DFT results

PbAl2ZrO6 in R32 by SevenNet-l3i5+D3(BJ) (machine-learned potential) -> volume 10 Å³ per atom
Ga2STe2 in Imm2, +1.5% biaxial strain in the (100) plane, other dimensions held by HLE17 -> calculated smallest direct gap 1.823 eV
NaLiSc2S4 in P3m1, -4.5% biaxial strain in the (0001) plane by HSE06 -> calculated smallest direct gap 3.129 eV, hole mass (harmonic mean over directions) 0.468 m_e, energy relative to the unstrained cell 40.82 meV/atom, mean in-plane stress, positive in tension -7.995 GPa
lutetium fluoride in Pmmn, at the lattice parameters of LaF3 by mTASK -> mean electron mass 3.05 electron masses
Ta2Co5NiAl4 in I4/mmm by HSE12s -> density of states within about 0.4 eV of the Fermi level 0.277 states/eV per atom
Cd4SeSPo2 in Fmm2 by GGA-PBEsol -> energy relative to the I-4 order 20.65 meV/atom
Ba4Mg4AlGa3 in I4mm, +1.5% uniaxial strain along [110] by r²SCAN -> lattice constant a 6.907 Å, lattice constant c 15.66 Å, density 3.924 g/cm³, mean distance to the nearest neighbour 3.106 Å, shortest distance from Mg to its first shell of neighbours 2.848 Å, longest distance from Mg to its first shell of neighbours 2.926 Å
silver phosphate in Pnma by GGA-PBEsol -> energy of formation -1.1 eV per atom [experiment: Ag3PO4 (P-43n): formation enthalpy = -1005 kJ/mol (298 K)]